Calculated properties

MnCo2In (space group Fm-3m) / PBEsol / lowest optical phonon at the zone centre (negative if imaginary): 202.0 cm⁻¹
Sc₂Ca₂O₅ (space group P4/mmm, no. 123) / PBEsol / lowest optical phonon at the zone centre (negative if imaginary): -134.4 cm⁻¹ / mean electronic relative permittivity: 4.423 / long-wavelength refractive index (mean over directions): 2.103 / birefringence (extraordinary less ordinary index): -0.055